First-principles data

When Ge<sub>4</sub>In<sub>2</sub>Ir<sub>4</sub>Sr (space group I-42m) is calculated with r2SCAN, the field gradient Vzz (Ir) is -16.0 ×10²¹ V/m² and the field gradient's asymmetry (Ir) is 0.11.

When Bi<sub>3</sub>InS<sub>6</sub> (space group R3m) is calculated with r2SCAN + SOC (remark: The undoped crystal's own electrons and holes change the coefficient by 10 μV/K or more up to 10¹⁸ per cm³ at 600 K and up to 10¹⁹ at 900 K, and the second set's often at heavier doping and lower temperature too. Those values, of which some even have their sign reversed, hang on the gap, and on giving electrons and holes the same relaxation time. r2SCAN usually makes a gap too narrow. HSE06 gives these bands a gap of 0.81 eV), the undoped Seebeck coefficient (900 K) is -216 μV/K.

We ran r2SCAN with HSE06 band edges on substitutional N on the Si site in AlMnSi (space group I4mm) (in the growth limit that most favours this defect) (remark: further charges may be stable) and found that its formation energy with Fermi level in mid gap is 5.69 eV.

When Ba<sub>2</sub>F<sub>6</sub>Mn (space group P-3m1) is calculated with r2SCAN + SOC, the orbital moments (spins along a, Mn) is 0.002 μB and the orbital moments (spins along [0.50 1 0.01], Mn) is 0.002 μB.